Computed values

At the PET-OMat-S (machine-learned potential) level, Ta3Nb4C3N4 [P3m1] shows a Hill-averaged shear modulus GH of 184.7 GPa, a Hill Young's modulus EH of 460.1 GPa, a C11 of 536.4 GPa, a C12 of 167.1 GPa, a C13 of 153.0 GPa and a C33 of 713.5 GPa.
According to MACE-MPA-0 (machine-learned potential), HfTiSiGe [P21/m] has a Hill-averaged shear modulus GH of 88.40 GPa, a Hill Young's modulus EH of 221.3 GPa, a Poisson's ratio νH in the Hill approximation of 0.251, a vL (polycrystal) of 5.697 km s⁻¹, a transverse sound velocity vt of the polycrystalline aggregate of 3.283 km s⁻¹ and a ΘD (elastic) of 425.9 K.
According to PET-OMat-S (machine-learned potential), Zr3N2 [R3m] (remark: doubtful: the cell is unstable against strain in DFT) has a Hill-averaged shear modulus GH of 57.90 GPa, a Hill Young's modulus EH of 155.5 GPa, a C11 of 302.4 GPa, a C12 of 95.50 GPa, a C13 of 92.23 GPa and a C33 of 316.7 GPa.
According to DFT-PBEsol, MgCd2Zn3Se6 [Cm] has a Hill-averaged shear modulus GH of 19.94 GPa, a Hill Young's modulus EH of 53.51 GPa and a Poisson's ratio νH in the Hill approximation of 0.342.
According to PET-OMat-S (machine-learned potential), SrAg2GeSi [I4mm] has a Hill-averaged shear modulus GH of 35.10 GPa, a Hill Young's modulus EH of 88.78 GPa, a C11 of 110.2 GPa, a C12 of 25.80 GPa, a C13 of 47.17 GPa and a C33 of 107.1 GPa.
At the MACE-MPA-0 (machine-learned potential) level, Pd5AgSn3 [P63/mcm] shows a Hill-averaged shear modulus GH of 24.88 GPa, a Hill Young's modulus EH of 69.55 GPa, a C11 of 169.4 GPa, a C12 of 113.8 GPa, a C13 of 74.57 GPa and a C33 of 161.3 GPa.
According to PET-MAD-S 1.6 (machine-learned potential), ZnGePAs [Cc] has a Hill-averaged shear modulus GH of 43.24 GPa, a Hill Young's modulus EH of 107.6 GPa, a Poisson's ratio νH in the Hill approximation of 0.244, a vL (polycrystal) of 5.175 km s⁻¹, a transverse sound velocity vt of the polycrystalline aggregate of 3.012 km s⁻¹ and a ΘD (elastic) of 359.2 K.
According to PET-MAD-S 1.6 (machine-learned potential), Ti3VAl2N2 [P3m1] has a Hill-averaged shear modulus GH of 115.6 GPa, a Hill Young's modulus EH of 272.0 GPa, a C11 of 263.0 GPa, a C12 of 39.16 GPa, a C13 of 91.24 GPa and a C33 of 307.1 GPa.
According to PET-OMAD-S+D3(BJ) (machine-learned potential), Bi7SbS12 [Pm] has a Hill-averaged shear modulus GH of 25.64 GPa, a Hill Young's modulus EH of 65.76 GPa, a highest Γ-point phonon frequency of the simulation cell of 300.1 cm^-1, an E_mix (ref. Sb2S3 and Bi2S3, both Pnma) of 0.853 meV/atom and a Poisson's ratio νH in the Hill approximation of 0.283.
According to PBEsol0, Mg2SiO4 [P-3m1] has a Hill-averaged shear modulus GH of 75.22 GPa, a Hill Young's modulus EH of 189.0 GPa, a C11 of 191.4 GPa, a C12 of 84.58 GPa, a C13 of 69.44 GPa and a C33 of 370.8 GPa. In experiments on Mg2SiO4 (gamma), the shear modulus is 119 GPa. In experiments on Mg2SiO4 (orthorhombic, Pnma), the Young's modulus is 201 GPa (polycrystal, 293 K, isotropic average from single-crystal data).
According to SevenNet-l3i5 (machine-learned potential), Fe3Co3Ni [R3m] has a Hill-averaged shear modulus GH of 101.5 GPa, a Hill Young's modulus EH of 259.9 GPa, a C11 of 377.0 GPa, a C12 of 126.2 GPa, a C13 of 71.17 GPa and a C33 of 490.5 GPa.
According to PET-MAD-S 1.6 (machine-learned potential), Ca4Au5In [P4/mmm] has a Hill-averaged shear modulus GH of 20.64 GPa, a Hill Young's modulus EH of 55.00 GPa, a C11 of 76.84 GPa, a C12 of 42.01 GPa, a C13 of 43.12 GPa and a C33 of 82.15 GPa.